compound, space group, system, functional, remark, result
amorphous InGaZnO4 (quenching rate = 270 K/ps) with one O atom replaced by Cl, -, "at an O site with original bond lengths of 1.89, 1.95 and 2.10 Å (Zn–O) and 2.17 Å (In–O)", HISS, a learned potential made the glass; not checked against measurements; one site in one model; includes a lasting rearrangement of the glass, (+/−) CTL below the CBM -0.01 eV
"hydroxylated monoclinic HfO2(-111) surface (2.3 terminal OH/nm², 2.3 bridging OH/nm²)", -, "Ru atom (bonded to 4 O, and to 2 O of the surface) of intact adsorbed RuO4, surface coverage 0.76 nm⁻²", HSE06 ΔSCF on r²SCAN+rVV10 geometries, "its lab check passed, but had no case like this; its calibration, in a metal, may not carry over; less sure, as electrons probably drifted into a level that the hole pulls down; functionals disagree widely; less sure for a transition metal in a compound", "Ru 3d5/2 binding energy (referenced to the vacuum level of the adsorbate-free surface, calibrated to one measured line) 293.09 eV"
gas-phase reaction B(nPr)Cl2 → BHCl2 + propene, -, -, transition-state theory on CCSD(T)//PBE0-D3(BJ), not checked against measurements, "common logarithm of the unimolecular rate coefficient in the high-pressure limit (s⁻¹), 200 °C -5.4; common logarithm of the unimolecular rate coefficient in the high-pressure limit (s⁻¹), 300 °C -2.2; common logarithm of the unimolecular rate coefficient in the high-pressure limit (s⁻¹), 400 °C 0.1"
single gas-phase pair of neutral Br and Zr atoms, -, "collision: head-on, energy: CM frame, electronic state: lowest found", scalar-relativistic r²SCAN, not checked against measurements; r2SCAN's free Zr atom has a configuration that isn't the lowest in CCSD(T), r_min at 1 eV 1.867 Å; r_min at 3 eV 1.801 Å; r_min at 10 eV 1.649 Å; r_min at 30 eV 1.434 Å; r_min at 100 eV 1.147 Å
As1 Ga1, "F-43m, No. 216", "γ-line for a rigid shift of 1/6[11-2] on the (111) plane, glide set, p = 10×10²⁰ cm⁻³", PBEsol on r²SCAN geometries, not checked against measurements, unstable stacking fault energy γ_usf with relaxation only normal to the slip plane 1041 mJ/m²; GSFE at full slip (normal relaxation only) 46.1 mJ/m²
Ir, Fm-3m, "free-standing 1.11 nm thick (111) film, 5 atomic layers, with 7.8 F atoms/nm² adsorbed in an ordered layer on the top face, 300 K, current along [10-1]", PBEsol + non-self-consistent spin-orbit coupling on rescaled r²SCAN geometries, not checked against measurements, "G_ball/W 19.8 G₀/nm; ballistic conductance per unit area 1.38 ×10¹⁵ S/m²; ballistic conductance per unit area relative to bulk 0.713; conductivity ratio σ/σ_bulk assuming equal, constant relaxation times 0.443; ballistic conductance relative to the clean film along the same crystal direction 0.780"
"2-atom Ru cluster on TiN(111), with a full layer of O in the places of the next N, and H on one O in three", -, "best structure from the search, no reaction with the substrate", r²SCAN+rVV10, this method missed its lab check; rests on an intact structure that is metastable against reacting with the surface; an idealized termination, "energy gain per atom on clustering of isolated adatoms (positive if clustering is favorable) 0.78 eV; E_(N−1) + E1 − EN (adsorbed clusters and isolated adatom) 1.56 eV; formation energy per atom with respect to bulk metal 4.18 eV; average binding energy per atom of the supported cluster, free-atom reference (positive = bound) 2.49 eV"
non-crystalline SiO2 carrying 4.1 OH per nm² of surface, -, "Ti atom (bonded to 4 O, and to O of the surface) of intact adsorbed Ti(OMe)4, surface coverage 0.69 nm⁻²", PBEsol ΔSCF on r²SCAN+rVV10 geometries, "its lab check passed, but had no case like this; one small patch, and a learned potential made the glass; the surface is metastable, as it has a lower form; its calibration, in a metal, may not carry over; less sure for a transition metal in a compound", "Ti 2p3/2 binding energy (referenced to the vacuum level of the adsorbate-free surface, calibrated to one measured line) 462.90 eV"
aqueous [Mn(C6H5N3)(H2O)5]²⁺, -, "octahedral, sextet, ligand bound by 1 ring N, protonated at ring N; ligand, in any protonation state: benzotriazole", B3LYP-D4/C-PCM with no outer waters, -, bond distance from Mn to the endocyclic N atom of the ligand 2.215 Å; minimum Mn–O(H2O) bond distance 2.214 Å; max. manganese–water bond length r(Mn–Ow) 2.234 Å
Rh1 Sn1 Y1, "P-62m, No. 189", geometry optimized at the r²SCAN level, PBEsol, -, areal ballistic conductance for transport normal to the (0001) plane 0.517 ×10¹⁵ S/m²; areal ballistic conductance for transport normal to the (10-10) plane 0.301 ×10¹⁵ S/m²; areal ballistic conductance for transport normal to the (11-20) plane 0.307 ×10¹⁵ S/m²; areal ballistic conductance for transport normal to the (10-11) plane 0.473 ×10¹⁵ S/m²
Si3N4 on polar-face Al0.25Ga0.75N, -, "N atom (bonded to 1 H at 1.02 Å, 1 Al at 1.92 Å and 2 Ga at 1.94 to 1.97 Å; 3.5 Å from the defect's centre; 0.8 Å into the Al0.25Ga0.75N from the interface at the N face (000-1) of Al0.25Ga0.75N) at an N vacancy (charge +3; 2.3 Å into the amorphous Si3N4 from the interface at the N face (000-1) of Al0.25Ga0.75N) in a stack", PBEsol ΔSCF on HSE06 geometries, atoms' shifts narrowly missed their lab check; one small model of the interface; includes a wider rearrangement of the stack, N 1s core-level shift (CLS) from the mean binding energy inside the Al0.25Ga0.75N in the absence of the defect 1.59 eV; N 1s initial-state shift with respect to the average binding energy in the interior of the Al0.25Ga0.75N without the defect 1.00 eV; core-hole relaxation part of the N 1s chemical shift with respect to the mean line inside the defect-free Al0.25Ga0.75N 0.59 eV
"Si(111), with one OH on each top Si atom", -, "recoil ejection of H from the surface, H bonded to 1 surface O atom and 0.01 Å lower than the highest atom, initial velocity along the outward normal, 1.15 nm² supercell, T = 0 K", r²SCAN molecular dynamics, not checked against measurements, estimated outward kinetic energy Ek retained by the hydrogen atom after ejection by a recoil of 5.394 eV 0.14 eV; estimated outward kinetic energy Ek retained by the hydrogen atom after ejection by a recoil of 6.631 eV 1.61 eV